{"compound": "La2ScZn3Ga4", "space_group": "C222", "system": "Sn substituting for Zn (4-fold site), 1 in 9", "method": "DFT-r2SCAN", "density of states N(E) averaged over approximately EF ± 0.4 eV [states/eV per atom]": 0.384}
{"compound": "Pd3Al", "space_group": "P4/mbm, tetragonal", "system": "neutral aluminum vacancy (VAl), supercell size: 32 atoms", "method": "DFT-r2SCAN", "density of states N(E) averaged over approximately EF ± 0.4 eV [states/eV per atom]": 0.659}
{"compound": "2H-niobium disulphide", "space_group": "P63/mmc, hexagonal", "system": "nickel at the niobium position (NiNb), 1 in every 8 substituted", "method": "HISS+SOC", "remark": "doubtful: the cells may differ in a second way, such as a distortion that only some of them made, so their differences needn't come from the stated change", "density of states N(E) averaged over approximately EF ± 0.4 eV [states/eV per atom]": 0.312}
{"compound": "La6Sb2AsTe3", "space_group": "P-1, triclinic", "system": "yttrium at the lanthanum position (YLa) (next to 2 As, 1 Sb and 3 Te), 1 in every 18 substituted", "method": "DFT-HSE06", "density of states N(E) averaged over approximately EF ± 0.4 eV [states/eV per atom]": 0.340}
{"compound": "MgHf3Pd4", "space_group": "P4/mmm, tetragonal", "system": "neutral palladium vacancy (VPd), supercell size: 32 atoms", "method": "DFT-PBEsol", "density of states N(E) averaged over approximately EF ± 0.4 eV [states/eV per atom]": 0.847}
{"compound": "VNi", "space_group": "Pnma, orthorhombic", "system": "tantalum at the vanadium position (Ta_V) (10-fold site), 1 in every 16 substituted", "method": "HSEsol", "density of states N(E) averaged over approximately EF ± 0.4 eV [states/eV per atom]": 0.559}
{"compound": "V15Ru", "space_group": "Pm-3m", "system": "neutral V vacancy (site 4 of 4), 32-atom cell", "method": "vdW-DF2", "density of states N(E) averaged over approximately EF ± 0.4 eV [states/eV per atom]": 1.411}
{"compound": "A15 Mo3Sn", "space_group": "Pm-3n", "system": "Ti substituting for Sn, 1 in 8", "method": "optB88-vdW", "density of states N(E) averaged over approximately EF ± 0.4 eV [states/eV per atom]": 0.606}
{"compound": "Cu2Zn3", "space_group": "Fdd2", "system": "neutral C interstitial, 30-atom cell", "method": "HISS", "density of states N(E) averaged over approximately EF ± 0.4 eV [states/eV per atom]": 0.162}
{"compound": "Ru2PtAl3", "space_group": "Cmmm, orthorhombic", "system": "neutral nitrogen interstitial (N_i), supercell size: 24 atoms", "method": "vdW-DF2", "density of states N(E) averaged over approximately EF ± 0.4 eV [states/eV per atom]": 0.163}
{"compound": "HfTiN2", "space_group": "R3m", "system": "neutral B interstitial, 28-atom cell", "method": "TASK", "density of states N(E) averaged over approximately EF ± 0.4 eV [states/eV per atom]": 0.332}
{"compound": "VMo4Si10", "space_group": "I4/mmm, tetragonal", "system": "antimony at the silicon position (Sb_Si) (site 5 of 5), 5% Sb substitution", "method": "DFT-PBEsol", "density of states N(E) averaged over approximately EF ± 0.4 eV [states/eV per atom]": 0.191}